Calculated properties

[r2SCAN+rVV10] clean (100) surface of copper, full inhibitor layer of (dimethylamino)trimethylsilane (bound by SiMe3(NMe2) → SiC5H14N* + ½ H2), 1.01 nm² supercell, coverage of 2.0 molecules/nm² (remark: the full layer is unfavourable at 200 °C and 100 Pa): diameter of the widest opening once the most weakly held molecule is removed = 6.1 Å, fraction of the surface covered by the molecules' van der Waals spheres = 0.82, diameter of the widest opening = 2.3 Å, mean height of the molecules' top atoms above the surface = 5.5 Å
[r2SCAN+rVV10] clean (110) surface of molybdenum, full inhibitor layer of trimethoxy(phenyl)silane (bound by SiPh(OMe)3 → SiC9H13O3* + ½ H2), 1.54 nm² supercell, coverage of 1.3 molecules/nm²: diameter of the widest opening once the most weakly held molecule is removed = 6.3 Å, fraction of the surface covered by the molecules' van der Waals spheres = 0.79, diameter of the widest opening = 3.1 Å, mean height of the molecules' top atoms above the surface = 6.3 Å
[r2SCAN+rVV10] amorphous Si₃N₄, surface groups: 4.3 NH₂/nm² + 4.3 NH/nm², full inhibitor layer of pinacolborane (bound by HBpin + H* → BC6H12O2* + H2), 1.16 nm² supercell, coverage of 1.7 molecules/nm² (remark: one patch of a glass that a learned potential made; the slab has a lower form): diameter of the widest opening once the most weakly held molecule is removed = 7.8 Å, fraction of the surface covered by the molecules' van der Waals spheres = 0.62, diameter of the widest opening = 3.8 Å, mean height of the molecules' top atoms above the surface = 5.5 Å
[r2SCAN+rVV10] amorphous HfO₂ with 6.7 OH/nm², full inhibitor layer of phenylphosphonic acid (bound by PhPO3H2 + OH* → PC6H5O3* + H* + H2O), 1.19 nm² supercell, coverage of 3.3 molecules/nm² (remark: one patch of a glass that a learned potential made; the first product reacted further): diameter of the widest opening once the most weakly held molecule is removed = 2.7 Å
[r2SCAN+rVV10] Si(100)-(2×1) surface with one OH and one H per dimer and all OH groups aligned on one side of the row, full inhibitor layer of (dimethylamino)trimethylsilane (bound by SiMe3(NMe2) + H* → SiC3H9* + C2H7N), 1.18 nm² supercell, coverage of 3.4 molecules/nm²: diameter of the widest opening once the most weakly held molecule is removed = 4.4 Å, fraction of the surface covered by the molecules' van der Waals spheres = 0.88, diameter of the widest opening = 1.7 Å, mean height of the molecules' top atoms above the surface = 3.6 Å
[r2SCAN+rVV10] amorphous SiO₂ with 4.1 OH/nm², full inhibitor layer of butyl(dimethylamino)dimethylsilane (bound by SiMe2(nBu)(NMe2) + H* → SiC6H15* + C2H7N), 1.45 nm² supercell, coverage of 2.1 molecules/nm² (remark: one patch of a glass that a learned potential made; the slab has a lower form): diameter of the widest opening once the most weakly held molecule is removed = 5.6 Å, fraction of the surface covered by the molecules' van der Waals spheres = 0.86, diameter of the widest opening = 1.8 Å, mean height of the molecules' top atoms above the surface = 4.3 Å
[r2SCAN+rVV10] amorphous Al2O3 with 7.2 OH per nm², full inhibitor layer of butylamine (bound by BuNH2 + OH* → C4H10N* + H2O), 1.11 nm² cell, 3.6 molecules per nm² (remark: one patch of a glass that a learned potential made; some protons have moved; the full layer is unfavourable at 200 °C and 100 Pa; the slab has a lower form): diameter of the widest opening once the most weakly held molecule is removed = 3.9 Å, fraction of the surface covered by the molecules' van der Waals spheres = 0.91, diameter of the widest opening = 1.8 Å, mean height of the molecules' top atoms above the surface = 3.6 Å
[r2SCAN+rVV10] bare W(110), full inhibitor layer of N,N-dimethylaniline (bound by PhNMe2 → C8H10N* + ½ H2), 1.48 nm² cell, 2.0 molecules per nm²: diameter of the widest opening once the most weakly held molecule is removed = 6.1 Å, fraction of the surface covered by the molecules' van der Waals spheres = 0.94, diameter of the widest opening = 1.7 Å, mean height of the molecules' top atoms above the surface = 4.3 Å
[r2SCAN+rVV10] clean (0001) surface of ruthenium, full inhibitor layer of phenylphosphonic acid (bound by PhPO3H2 → PC6H6O3* + ½ H2), 1.57 nm² supercell, coverage of 1.9 molecules/nm²: diameter of the widest opening once the most weakly held molecule is removed = 6.7 Å, fraction of the surface covered by the molecules' van der Waals spheres = 0.87, diameter of the widest opening = 1.6 Å, mean height of the molecules' top atoms above the surface = 4.5 Å
[r2SCAN+rVV10] TiN(100) (clean surface), full inhibitor layer of hexamethyldisilazane (bound by SiMe3(NHSiMe3) → Si2C6H18N* + ½ H2), 1.78 nm² supercell, coverage of 1.7 molecules/nm² (remark: its electronic state is in doubt): diameter of the widest opening once the most weakly held molecule is removed = 5.9 Å, fraction of the surface covered by the molecules' van der Waals spheres = 0.83, diameter of the widest opening = 3.6 Å, mean height of the molecules' top atoms above the surface = 5.6 Å